Simulation summary

Compound & Space group & Case & Theory & Remark & E$_{sol}$(K) vs. bulk K [eV] \\
\hline
W & Im-3m & K on W's site & optB86b-vdW on r2SCAN geometries & not checked against measurements & 6.87 \\